Computed values

We ran r2SCAN+rVV10 on the reaction CH3* + H* → CH4(g) (recombinative desorption) at two neighbouring top atoms (Ga-CH3 and Ga-H) on otherwise H-covered GaN(0001), strained by −3.0% in its plane (H on three top atoms in four, 0.99 nm² cell) (remark: not checked against measurements) and found that its reaction energy to the separated products is 2.10 eV, its surface reaction energy excluding product desorption is 2.14 eV and its ΔE_des of the gaseous product is -0.04 eV.
When an O atom (bonded to 2 In and 2 Zn; to 2 In and 3 Zn without the defect; 2.45 Å from the defect) at interstitial H (charge -1; as H on metal; nearest metals Zn at 1.7 Å, In at 1.8 Å, Zn at 2.5 Å, In at 2.8 Å and Zn at 3.3 Å) in amorphous In-Zn oxide (In:Zn = 1:1) is calculated with LAK on r2SCAN geometries (remark: such values missed their lab check; a learned potential made the glass; usually not the lowest form at this charge), the NQCC C_Q for ¹⁷O is -3.30 MHz.
We ran transition-state theory on optB88-vdW//r2SCAN+rVV10 on the reaction Cl* + SiH3Me → H* + SiH2MeCl (SiH3Me = methylsilane) on 2×1-reconstructed Si(100) with both atoms of each dimer terminated by one Cl apiece (1.18 nm² cell, gas at 10 Pa) (remark: r2SCAN+rVV10 missed its lab check on sticking probabilities) and found that its Arrhenius activation energy of the surface reaction starting from the adsorbed state at 250 °C is 1.42 eV, its log10 of the rate constant from the adsorbed state in s⁻¹ at 250 °C is -2.8, its decadic logarithm of the reverse reaction rate constant, k in s⁻¹, at 250 °C is -0.1 and its log10 γ (γ = reaction probability per collision) at 250 °C is -15.8.
We ran LAK on r2SCAN geometries on a Zn atom (bonded to 4 O; 3.34 Å from the defect) at interstitial H (charge -1; as a hydroxyl; nearest metals Ga at 2.2 Å, Zn at 2.3 Å, Ga at 2.7 Å, Ga at 2.7 Å and In at 3.0 Å) in amorphous form of InGaZnO₄ (remark: such values missed their lab check; a learned potential made the glass; metals trap two of the electrons, and in HSE06 such forms are almost never as stable as charge +1) and found that its ⁶⁷Zn C_Q is -15.6 MHz.
We ran r2SCAN+rVV10 on the reaction SiMe3(NMe2) → SiMe3* + NMe2* (dissociative adsorption) on bare rutile TiO2(110) (1.15 nm² cell) (remark: sensitive to the slab's thickness) and found that its transition-state interatomic distance of the Si–O bond made in the reaction is 2.08 Å, its transition-state interatomic distance of the N–Ti bond made in the reaction is 2.18 Å, its TS bond length of the Si–N bond that is cleaved is 2.06 Å and its lower bound on ν‡ (imaginary mode, absolute value) is 130 cm-1.
When gaseous InF3(OMe2) (name: (dimethyl ether)trifluoroindium) is calculated with ωB97X-D3(BJ), the stockholder (Hirshfeld) charge on In is 0.80 e, the Hirshfeld partial charge on each fluorine atom is -0.36 e and the Hirshfeld charge on the dimethyl ether ligand is 0.29 e.
We ran PBE0-D3(BJ) on the gas-phase reaction AlH2(SiMe3) → AlH2 + SiMe3 (remark: not checked against measurements) and found that its reaction enthalpy for bond cleavage at 298 K is 273.0 kJ/mol and its reaction entropy at 298 K and 1 bar is 143 J/(mol K).
We ran r2SCAN-D4//PBE0-D3(BJ) on the gas-phase reaction GaCl2(NiPr2) → GaHCl2 + iPrN=CMe2 (remark: not checked against measurements) and found that its enthalpy of reaction at 298 K is 102.4 kJ/mol.
When the gas-phase dissociation SiH2(NMe2)2⁺ → SiH2(NMe2)⁺ + NMe2 is calculated with ωB97M-V//ωB97X-D3(BJ) (remark: not checked against measurements), the ΔE of dissociation at 0 K is 2.50 eV.
We ran r2SCAN+rVV10 on tetragonal (P42/nmc) ZrO2 with Y on 6.25% of the cation sites, compensating vacancies on 1.56% of the O sites and uncompensated vacancies on 3.12% of the O sites (stress-free, one quasi-random Zr30Y2O61 cell) (remark: not checked against measurements) and found that its average high-frequency dielectric constant ε∞ is 5.46.
When the Cl–vacancy complex (Cl_C–V_Si) in 4H-silicon carbide (4H polytype, charge 0, spin 1/2, on the hexagonal site of C and the quasi-cubic site of Si, about C1 symmetry, nucleus: Cl with 3 Si at 2.26 to 2.28 Å, part of the defect, 3.02 Å from the atom with the most spin) is calculated with DD-PBE0 on HSE06 geometries, the ³⁵Cl nuclear quadrupole coupling constant e²qQ/h is 16.5 MHz and the spin density integrated over the atom's Voronoi cell is 0.012 electrons.
When the gas-phase reaction SbH2(NMe2) → SbH2 + NMe2 is calculated with PBE0-D3(BJ), the interatomic distance from antimony to the nitrogen atom of the leaving ligand in the reactant is 2.033 Å, the total Mayer-Wiberg bond order to the leaving ligand is 0.87, the relaxed bond force constant k_relaxed for the bond that dissociates is 251 N/m, the Bader fragment charge of the leaving ligand before dissociation is -0.51 e and the De to unrelaxed fragments is 209 kJ/mol.
When F on O's site in amorphous In-Ga-Zn oxide (In:Ga:Zn = 1:1:2) (at an O site originally bonded to In at 2.04 Å, Zn at 2.07 Å, Zn at 2.10 Å, In at 2.17 Å, Fermi level at the conduction band minimum, against ½F2 and ½O2) is calculated with r²SCAN (remark: a learned potential made the glass; not checked against measurements; one site in one model; in a larger cell the conduction band may take its electrons), the E_form, charge state -1 is -0.23 eV.
When the reaction Al-O + H2O → Al-OH + H-O of one molecule with one Al-O bond in amorphous Zr₂Al₂O₇ network (at one 1.75 Å bond picked for a low transition state, with the attacked Al bonded to 4 O, and the leaving O to 2 Al and 1 Zr at angles of 108° and 112° to the bond, in the product) is calculated with r2SCAN+rVV10 (remark: a learned potential made the glass; other bonds change too; the molecule falls apart with no barrier; the attacked bond doesn't fully break), the QTAIM charge of the attacked Al center is 2.52 e, the leaving O Bader charge is -1.49 e, the Bader charge on the O atom of the molecule is -1.52 e and the atoms-in-molecules (AIM) net charge of the transferred hydrogen is 0.63 e.
When the reaction O-H* + AlMe2(OiPr) → O-AlMe(OiPr)* + CH4 (AlMe2(OiPr) = isopropoxodimethylaluminium) at a full inhibitor layer of bis(dimethylamino)dimethylsilane (bound by SiMe2(NMe2)2 + H* → SiC4H12N* + C2H7N; 1.8 per nm²), less one molecule per cell, on amorphous Al₂O₃ surface bearing 7.2 OH groups per nm² (1.11 nm² cell) is calculated with rev-vdW-DF2//r2SCAN+rVV10 (remark: not checked against measurements; one patch of a glass that a learned potential made; the slab has a lower form), the transition-state energy referenced to the reactants at infinite separation is -1.63 eV, the ΔE‡ (from the adsorbed state) is 0.57 eV, the transition-state energy difference between the inhibited and uninhibited surfaces (inhibited − uninhibited, each at its best site) is -0.03 eV, the reaction energy before product desorption, relative to the separated reactants is -3.23 eV and the ΔE, separated reactants → separated products is -3.05 eV.
When one excess H2O in molecular or dissociated (2 OH) form in a-InGaZnO (In/Ga/Zn = 5/1/3) (at a site beside a void where it rests at charge 0 as two hydroxyls, with O bonded to In at 2.15 Å, In at 2.31 Å, and O bonded to Zn at 2.25 Å, In at 2.35 Å, In at 2.42 Å) is calculated with r²SCAN (remark: a learned potential made the glass; not checked against measurements, and a related check on crystals missed; one site in one model; includes a lasting rearrangement of the glass), the energy change on splitting the molecule into two hydroxyl groups is -1.22 eV.